Calculated properties

crystal, symmetry, system, functional, remark, result
B2 MgAu, Pm-3m, -, PBEsol + Boltzmann transport with electron-phonon scattering, the same calculation in r2SCAN missed its lab check on Hall coefficients for a constant mean free path, "295 K ordinary Hall coeff. (low field, − for electrons, + for holes) -0.315 ×10⁻¹⁰ m³/C; phonon-limited Hall mobility μH at 295 K 5.6 cm²/Vs"
costibite (cobalt antimony sulfide), -, "crystal structure from r²SCAN, cell edges a, b, c in order of increasing length", PBEsol + Boltzmann transport with a constant relaxation time, "the same calculation in r2SCAN missed its lab check on Hall coefficients for a constant mean free path; it has a gap, or nearly one, in some functional, so may be no metal; a component's sign depends on the scattering that is assumed", "ordinary Hall coefficient R0 at 295 K in a weak field parallel to a (negative for electron-like carriers) -19.0 ×10⁻¹⁰ m³/C; ordinary Hall effect (OHE) coefficient in a weak b-axis magnetic field at 295 K (negative for electrons) 21.6 ×10⁻¹⁰ m³/C; weak-field ordinary Hall constant at 295 K for a c-axis field (positive if hole-like) -10.1 ×10⁻¹⁰ m³/C; ordinary Hall coefficient R0 in the weak-field limit at 295 K, averaged over directions (negative for electron-like carriers) -2.50 ×10⁻¹⁰ m³/C"
Pb5Rh4, Fmmm, "crystal structure from r²SCAN, cell edges a, b, c in order of increasing length", HSE06 + Boltzmann transport with a constant relaxation time, the same calculation in r2SCAN missed its lab check on Hall coefficients for a constant mean free path; a component's sign depends on the scattering that is assumed, "ordinary Hall coefficient R0 at 295 K in a weak field parallel to a (negative for electron-like carriers) 1.96 ×10⁻¹⁰ m³/C; ordinary Hall effect (OHE) coefficient in a weak b-axis magnetic field at 295 K (negative for electrons) 1.38 ×10⁻¹⁰ m³/C; weak-field ordinary Hall constant at 295 K for a c-axis field (positive if hole-like) 2.30 ×10⁻¹⁰ m³/C; ordinary Hall coefficient R0 in the weak-field limit at 295 K, averaged over directions (negative for electron-like carriers) 1.88 ×10⁻¹⁰ m³/C"
Rh5Si3, Pbam, "r²SCAN geometry, c < a < b setting", r²SCAN + Boltzmann transport with a constant mean free path, this method missed its lab check, "ordinary Hall coefficient R0 at 295 K in a weak field parallel to a (negative for electron-like carriers) 2.38 ×10⁻¹⁰ m³/C; ordinary Hall effect (OHE) coefficient in a weak b-axis magnetic field at 295 K (negative for electrons) 2.83 ×10⁻¹⁰ m³/C; weak-field ordinary Hall constant at 295 K for a c-axis field (positive if hole-like) 0.136 ×10⁻¹⁰ m³/C; ordinary Hall coefficient R0 in the weak-field limit at 295 K, averaged over directions (negative for electron-like carriers) 1.78 ×10⁻¹⁰ m³/C"
Ga4Nb5, P6_3/mcm, structure optimized with r2SCAN, LAK + Boltzmann transport with a constant relaxation time, the same calculation in r2SCAN missed its lab check on Hall coefficients for a constant mean free path; the mean Hall coefficient's sign depends on the scattering that is assumed, "ordinary Hall coefficient R0 at 295 K in a weak field parallel to a (negative for electron-like carriers) 5.45 ×10⁻¹⁰ m³/C; weak-field ordinary Hall constant at 295 K for a c-axis field (positive if hole-like) -12.8 ×10⁻¹⁰ m³/C; ordinary Hall coefficient R0 in the weak-field limit at 295 K, averaged over directions (negative for electron-like carriers) -0.647 ×10⁻¹⁰ m³/C"
PtYSi, Pnma, "r²SCAN geometry, b < a < c setting", r²SCAN + Boltzmann transport with a constant relaxation time, this method missed its lab check on Hall coefficients for a constant mean free path; a component's sign depends on the scattering that is assumed; so anisotropic that a polycrystal's value can lie far from the mean, "ordinary Hall coefficient R0 at 295 K in a weak field parallel to a (negative for electron-like carriers) 6.90 ×10⁻¹⁰ m³/C; ordinary Hall effect (OHE) coefficient in a weak b-axis magnetic field at 295 K (negative for electrons) 0.687 ×10⁻¹⁰ m³/C; weak-field ordinary Hall constant at 295 K for a c-axis field (positive if hole-like) 4.21 ×10⁻¹⁰ m³/C; ordinary Hall coefficient R0 in the weak-field limit at 295 K, averaged over directions (negative for electron-like carriers) 3.93 ×10⁻¹⁰ m³/C"
LaMg3, Fm-3m, -, RPBE + Boltzmann transport with electron-phonon scattering, the same calculation in r2SCAN missed its lab check on Hall coefficients for a constant mean free path, "295 K ordinary Hall coeff. (low field, − for electrons, + for holes) -4.32 ×10⁻¹⁰ m³/C; phonon-limited Hall mobility μH at 295 K 20 cm²/Vs"
Chevrel phase Mo6InSe8, -, structure optimized with r2SCAN, PBEsol + Boltzmann transport with a constant mean free path, the same calculation in r2SCAN missed its lab check; a component's sign depends on the scattering that is assumed, "ordinary Hall coefficient R0 at 295 K in a weak field parallel to a (negative for electron-like carriers) -1.16 ×10⁻¹⁰ m³/C; weak-field ordinary Hall constant at 295 K for a c-axis field (positive if hole-like) -7.21 ×10⁻¹⁰ m³/C; ordinary Hall coefficient R0 in the weak-field limit at 295 K, averaged over directions (negative for electron-like carriers) -3.18 ×10⁻¹⁰ m³/C"
Al3La2Ge4, Cmce, "r²SCAN meta-GGA geometry, axes labelled b, c, a from longest to shortest", PBEsol + Boltzmann transport with a constant mean free path, the same calculation in r2SCAN missed its lab check; the mean Hall coefficient's sign depends on the scattering that is assumed; so anisotropic that a polycrystal's value can lie far from the mean, "ordinary Hall coefficient R0 at 295 K in a weak field parallel to a (negative for electron-like carriers) -3.11 ×10⁻¹⁰ m³/C; ordinary Hall effect (OHE) coefficient in a weak b-axis magnetic field at 295 K (negative for electrons) 3.10 ×10⁻¹⁰ m³/C; weak-field ordinary Hall constant at 295 K for a c-axis field (positive if hole-like) -3.04 ×10⁻¹⁰ m³/C; ordinary Hall coefficient R0 in the weak-field limit at 295 K, averaged over directions (negative for electron-like carriers) -1.02 ×10⁻¹⁰ m³/C"
Ti2ZrO, Cmmm, unit cell chosen so that c < a < b, PBEsol + Boltzmann transport with electron-phonon scattering, the same calculation in r2SCAN missed its lab check on Hall coefficients for a constant mean free path, "ordinary Hall coefficient R0 at 295 K in a weak field parallel to a (negative for electron-like carriers) -2.00 ×10⁻¹⁰ m³/C; ordinary Hall effect (OHE) coefficient in a weak b-axis magnetic field at 295 K (negative for electrons) 1.81 ×10⁻¹⁰ m³/C; weak-field ordinary Hall constant at 295 K for a c-axis field (positive if hole-like) -2.45 ×10⁻¹⁰ m³/C; ordinary Hall coefficient R0 in the weak-field limit at 295 K, averaged over directions (negative for electron-like carriers) -0.879 ×10⁻¹⁰ m³/C; 295 K Hall mobility calculated from directional means (phonon scattering only) 3.1 cm²/Vs"
antiperovskite AlSc3C, -, structure optimized with r2SCAN, r²SCAN + Boltzmann transport with a constant relaxation time, "this method missed its lab check on Hall coefficients for a constant mean free path; its Fermi surface is small, so slight doping could change this greatly", "295 K ordinary Hall coeff. (low field, − for electrons, + for holes) -160 ×10⁻¹⁰ m³/C"
Au2Ni4Si7, C2/m, "r²SCAN geometry, b < c < a setting", r²SCAN + spin-orbit coupling + Boltzmann transport with a constant mean free path, the same calculation in r2SCAN missed its lab check; so anisotropic that a polycrystal's value can lie far from the mean, "ordinary Hall coefficient R0 in the weak-field limit at 295 K, averaged over directions (negative for electron-like carriers) 7.47 ×10⁻¹⁰ m³/C"
IrLi, P-6m2, structure optimized with r2SCAN, PBEsol + Boltzmann transport with a constant relaxation time, "the same calculation in r2SCAN missed its lab check on Hall coefficients for a constant mean free path; so anisotropic that a polycrystal's value can lie far from the mean; numerically unsure, as it hardly conducts in one direction", "ordinary Hall coefficient R0 at 295 K in a weak field parallel to a (negative for electron-like carriers) 4.52 ×10⁻¹⁰ m³/C; weak-field ordinary Hall constant at 295 K for a c-axis field (positive if hole-like) 1.64 ×10⁻¹⁰ m³/C; ordinary Hall coefficient R0 in the weak-field limit at 295 K, averaged over directions (negative for electron-like carriers) 3.56 ×10⁻¹⁰ m³/C"
HgCa2, Pnma, "r²SCAN geometry, b < a < c setting", r²SCAN + spin-orbit coupling + Boltzmann transport with a constant relaxation time, the same calculation in r2SCAN missed its lab check on Hall coefficients for a constant mean free path; so anisotropic that a polycrystal's value can lie far from the mean, "ordinary Hall coefficient R0 at 295 K in a weak field parallel to a (negative for electron-like carriers) -6.69 ×10⁻¹⁰ m³/C; ordinary Hall effect (OHE) coefficient in a weak b-axis magnetic field at 295 K (negative for electrons) -26.5 ×10⁻¹⁰ m³/C; weak-field ordinary Hall constant at 295 K for a c-axis field (positive if hole-like) -6.40 ×10⁻¹⁰ m³/C; ordinary Hall coefficient R0 in the weak-field limit at 295 K, averaged over directions (negative for electron-like carriers) -13.2 ×10⁻¹⁰ m³/C"
HgCsBr3, Pm-3m, structure optimized with r2SCAN, r²SCAN + Boltzmann transport with a constant mean free path, "this method missed its lab check; without dispersion, so weakly bound layers or chains may lie too far apart; the mean Hall coefficient's sign depends on the scattering that is assumed", "295 K ordinary Hall coeff. (low field, − for electrons, + for holes) 73.0 ×10⁻¹⁰ m³/C"
AuGa2, Fm-3m, r2SCAN structure, PBEsol + Boltzmann transport with a constant relaxation time, the same calculation in r2SCAN missed its lab check on Hall coefficients for a constant mean free path, "295 K ordinary Hall coeff. (low field, − for electrons, + for holes) 0.827 ×10⁻¹⁰ m³/C"
Ag4SrSb2, R-3m, structure optimized with r2SCAN, r²SCAN + spin-orbit coupling + Boltzmann transport with a constant mean free path, the same calculation in r2SCAN missed its lab check; the mean Hall coefficient's sign depends on the scattering that is assumed, "ordinary Hall coefficient R0 at 295 K in a weak field parallel to a (negative for electron-like carriers) -41.2 ×10⁻¹⁰ m³/C; weak-field ordinary Hall constant at 295 K for a c-axis field (positive if hole-like) 36.0 ×10⁻¹⁰ m³/C; ordinary Hall coefficient R0 in the weak-field limit at 295 K, averaged over directions (negative for electron-like carriers) -15.5 ×10⁻¹⁰ m³/C"
maslovite (PtBiTe), -, structure optimized with r2SCAN, LAK + Boltzmann transport with a constant relaxation time, "the same calculation in r2SCAN missed its lab check on Hall coefficients for a constant mean free path; without dispersion, so weakly bound layers or chains may lie too far apart; the mean Hall coefficient's sign depends on the scattering that is assumed", "295 K ordinary Hall coeff. (low field, − for electrons, + for holes) -2.71 ×10⁻¹⁰ m³/C"
BaCu, P63/mmc, r2SCAN structure, PBEsol + Boltzmann transport with a constant mean free path, "the same calculation in r2SCAN missed its lab check; without dispersion, so weakly bound layers or chains may lie too far apart; a component's sign depends on the scattering that is assumed", "ordinary Hall coefficient R0 at 295 K in a weak field parallel to a (negative for electron-like carriers) -8.81 ×10⁻¹⁰ m³/C; weak-field ordinary Hall constant at 295 K for a c-axis field (positive if hole-like) -6.72 ×10⁻¹⁰ m³/C; ordinary Hall coefficient R0 in the weak-field limit at 295 K, averaged over directions (negative for electron-like carriers) -8.11 ×10⁻¹⁰ m³/C"
Au3K2, Immm, "crystal structure from r²SCAN, cell edges a, b, c in order of increasing length", r²SCAN + spin-orbit coupling + Boltzmann transport with a constant relaxation time, the same calculation in r2SCAN missed its lab check on Hall coefficients for a constant mean free path; a component's sign depends on the scattering that is assumed; so anisotropic that a polycrystal's value can lie far from the mean, "ordinary Hall coefficient R0 at 295 K in a weak field parallel to a (negative for electron-like carriers) -3.58 ×10⁻¹⁰ m³/C; ordinary Hall effect (OHE) coefficient in a weak b-axis magnetic field at 295 K (negative for electrons) -3.80 ×10⁻¹⁰ m³/C; weak-field ordinary Hall constant at 295 K for a c-axis field (positive if hole-like) 0.215 ×10⁻¹⁰ m³/C; ordinary Hall coefficient R0 in the weak-field limit at 295 K, averaged over directions (negative for electron-like carriers) -2.39 ×10⁻¹⁰ m³/C"
TlSc3B, Pm-3m, structure optimized with r2SCAN, HSE06 + Boltzmann transport with a constant mean free path, the same calculation in r2SCAN missed its lab check, "295 K ordinary Hall coeff. (low field, − for electrons, + for holes) 5.90 ×10⁻¹⁰ m³/C"
rock salt yttrium monoselenide, Fm-3m, structure optimized with r2SCAN, r²SCAN + spin-orbit coupling + Boltzmann transport with a constant mean free path, the same calculation in r2SCAN missed its lab check; the lattice has imaginary phonons at 295 K in one or more functionals, "295 K ordinary Hall coeff. (low field, − for electrons, + for holes) -2.34 ×10⁻¹⁰ m³/C"
Nb5Si3 (pentaniobium trisilicide), I4/mcm, structure optimized with r2SCAN, LAK + Boltzmann transport with a constant relaxation time, the same calculation in r2SCAN missed its lab check on Hall coefficients for a constant mean free path, "ordinary Hall coefficient R0 at 295 K in a weak field parallel to a (negative for electron-like carriers) -5.17 ×10⁻¹⁰ m³/C; weak-field ordinary Hall constant at 295 K for a c-axis field (positive if hole-like) -8.21 ×10⁻¹⁰ m³/C; ordinary Hall coefficient R0 in the weak-field limit at 295 K, averaged over directions (negative for electron-like carriers) -6.19 ×10⁻¹⁰ m³/C"
La2RhIn8, P4/mmm, r2SCAN structure, r²SCAN + Boltzmann transport with a constant mean free path, this method missed its lab check; so anisotropic that a polycrystal's value can lie far from the mean, "ordinary Hall coefficient R0 at 295 K in a weak field parallel to a (negative for electron-like carriers) -3.10 ×10⁻¹⁰ m³/C; weak-field ordinary Hall constant at 295 K for a c-axis field (positive if hole-like) -4.66 ×10⁻¹⁰ m³/C; ordinary Hall coefficient R0 in the weak-field limit at 295 K, averaged over directions (negative for electron-like carriers) -3.62 ×10⁻¹⁰ m³/C"